Computed values

We ran HSE06 hybrid DFT on a ruthenium dopant on a molybdenum site in 3R-MoS2 and found that its nearest-neighbor Ru-S distance (charge state +1) is 2.33 Å, its Ru dopant offset from the lattice site at q = +1 is 0.14 Å, its nearest-neighbor Ru-S distance (charge state 0) is 2.30 Å, its Ru dopant offset from the lattice site at q = 0 is 0.27 Å, its nearest-neighbor Ru-S distance (charge state -1) is 2.31 Å and its Ru dopant offset from the lattice site at q = -1 is 0.28 Å.